formula & symmetry & method & remark & result \\
\hline
Pt(110)/Hf$_5$Ge$_3$(10$\bar{1}$0) interface & - & r²SCAN+rVV10 & - & ideal work of separation (W$_{sep}$) 5.81 J/m2; d$_{min}$ (film–substrate) 2.46 Å; contact potential difference 1.69 eV \\
Pm-3m NiAl(110) on C2/m Al2O3(100) & - & r²SCAN+rVV10 with HSE06 band edges & this method failed a lab check: a barrier's change between two metals on one substrate & Schottky barrier to the conduction band 2.49 eV; Schottky barrier to the valence band 4.15 eV \\
NbWNi$_6$ & Pmm2, #25 & r2SCAN & - & atomic volume 12 Å³/atom \\
Pnma CaH2(001) on P21/c TaON(11-1) & - & r²SCAN+rVV10 & - & ideal work of separation (W$_{sep}$) 1.62 J/m2; d$_{min}$ (film–substrate) 1.90 Å; interfacial dipole -1.47 eV \\
amorphous Hf0.6La0.4O1.8 on GaN & - & r²SCAN with hybrid band edges & a learned potential made the glass & valence band offset (VBO, barrier for holes from GaN into Hf$_{0.6}$La$_{0.4}$O$_{1.8}$) 0.952 eV \\
Ag$_2$F(10$\bar{1}$0) on a ZnIn$_2$Se$_4$(100) substrate & - & r²SCAN+rVV10 with HSE06 band edges & this method failed a lab check: a barrier's change between two metals on one substrate & Schottky barrier to the conduction band 0.605 eV; Schottky barrier to the valence band 1.21 eV \\
F-43m AlP(110) on R-3m Sb2Te3(0001) & - & r²SCAN+rVV10 with HSE06 band edges & - & valence band offset E$_v$(AlP) − E$_v$(Sb$_2$Te$_3$) -0.674 eV; conduction band offset E$_c$(AlP) − E$_c$(Sb$_2$Te$_3$) 1.38 eV \\
CoAl(110)/Pt$_2$Si(101) interface, coincidence cell 2 & - & r²SCAN+rVV10 & - & ideal work of separation (W$_{sep}$) 3.05 J/m2; d$_{min}$ (film–substrate) 2.34 Å; contact potential difference -0.101 eV \\
P-6m2 TaN(10-10) on P-3m1 CaMg2Bi2(0001), fit 2 & - & r²SCAN+rVV10 & - & d$_{min}$ (film–substrate) 2.15 Å; interfacial dipole 1.48 eV \\
TiN(100) on a BaHBr(001) substrate & - & r²SCAN+rVV10 with HSE06 band edges & this method failed a lab check: a barrier's change between two metals on one substrate & Schottky barrier to the conduction band 0.661 eV; Schottky barrier to the valence band 3.42 eV \\
Fm-3m HfO2(110) on R-3 CaMgC2O6(21-34), fit 2 & - & r²SCAN+rVV10 with HSE06 band edges & - & valence band offset E$_v$(HfO$_2$) − E$_v$(CaMgC$_2$O$_6$) 1.61 eV; conduction band offset E$_c$(HfO$_2$) − E$_c$(CaMgC$_2$O$_6$) -0.159 eV \\
AlInP$_2$(100) [zincblende (110)]/Ba$_2$ZnN$_2$(001) interface & - & r²SCAN+rVV10 & - & ideal work of separation (W$_{sep}$) 0.687 J/m2; d$_{min}$ (film–substrate) 2.15 Å; interfacial dipole 2.69 eV \\